Crystal & Symmetry & Functional & Absorption of a small sphere in water (400 to 700 nm) [μm²/μm³] & Absorption of a small sphere in water (700 to 1350 nm) [μm²/μm³] \\
\hline
Ag3ScSb3Se8 & R-3m & r²SCAN & 8.1 & 2.6 \\